We ran DFT-PBEsol on Al2SbP (I-42d, #122) and found that its excess enthalpy over a mechanical mixture of P42/mnm AlP and P42/mnm AlSb is 67.12 meV per atom.